Within LDA+SOC, BaAg2GaGe (I-4m2) (remark: doubtful: it includes the strain energy of another functional's geometry) is found to have a formation energy per atom of -0.27 eV atom⁻¹.

PdO2F2 (P-1, No. 2) was studied in r²SCAN+rVV10, where its formation energy per atom equals -0.89 eV atom⁻¹.

CdMg2Cu2 (I4/mmm) was studied in hybrid DFT (HSE06), where its formation energy per atom equals 0.16 eV atom⁻¹.

LiScTe2 (P-3m1, No. 164) was studied in hybrid DFT (HSE06), where its formation energy per atom equals -1.41 eV atom⁻¹.

Within AM05, Na2LiCe3S6 (C2/m, No. 12) (remark: doubtful: it includes the strain energy of another functional's geometry) is found to have a formation energy per atom of -1.63 eV atom⁻¹.

Zn6S3Te2Se (C2) was studied in DFT (LDA) (remark: doubtful: it includes the strain energy of another functional's geometry), where its formation energy per atom equals -0.63 eV atom⁻¹.

Within DFT (PBEsol), HgZn4Se3Te2 (Imm2, No. 44) is found to have a formation energy per atom of -0.46 eV atom⁻¹.

Within SOGGA, Mg2Zn4Se5Te (P3, No. 143) (remark: doubtful: it includes the strain energy of another functional's geometry) is found to have a formation energy per atom of -0.73 eV atom⁻¹.

Within DFT (PBEsol), ordered Hg0.5Cd0.5Se (R3m, No. 160) is found to have a formation energy per atom of -0.39 eV atom⁻¹.

InGaAl2N3Sb (Pm, No. 6) was studied in DFT (PBEsol), where its formation energy per atom equals -0.39 eV atom⁻¹.

Within PET-OMAD-S (machine-learned potential), Nb2W3 (R-3m, No. 166) is found to have a formation energy per atom of -0.04 eV atom⁻¹.

Within DFT (LDA), MgCd4Te5 (I-4m2) is found to have a formation energy per atom of -0.44 eV atom⁻¹.

Within hybrid DFT (HSE06), HfNiSi2 (P4/nmm, No. 129) is found to have a formation energy per atom of -0.63 eV atom⁻¹.

Within hybrid DFT (HSE06), TiNbCSi (Pmm2) is found to have a formation energy per atom of -0.34 eV atom⁻¹.

Within r²SCAN+D3(BJ), MgZn5Te2Se4 (Cm, No. 8) (remark: doubtful: it includes the strain energy of another functional's geometry) is found to have a formation energy per atom of -0.77 eV atom⁻¹.

Within DFT (r2SCAN), TaNbPt2Zn8 (C2/m, No. 12) is found to have a formation energy per atom of -0.13 eV atom⁻¹.

HfThI8 (I-4m2, No. 119) was studied in hybrid DFT (HSE06), where its formation energy per atom equals -1.20 eV atom⁻¹.

iodyl fluoride (IO2F) (Cc, No. 9) was studied in HSE06+D3(BJ) (remark: doubtful: it relaxed to a cell whose proportions differ from the given one's by over 8%), where its formation energy per atom equals -0.69 eV atom⁻¹.

Within optB88-vdW, CaZrIr2 (P4/mmm, No. 123) is found to have a formation energy per atom of -0.70 eV atom⁻¹.

Within r²SCAN+rVV10, SnInBiSe (P3m1) is found to have a formation energy per atom of -0.26 eV atom⁻¹.

Within optB86b-vdW, CdTaN2 (I41/amd, No. 141) is found to have a formation energy per atom of -0.24 eV atom⁻¹.

Sc5AgS8 (F-43m) was studied in DFT (LDA), where its formation energy per atom equals -1.82 eV atom⁻¹.

ZnAlB4 (P6/mmm, No. 191) was studied in TM, where its formation energy per atom equals 0.04 eV atom⁻¹.

Within hybrid DFT (HSE06), Li3AlP2 (Ibam, No. 72) is found to have a formation energy per atom of -0.77 eV atom⁻¹.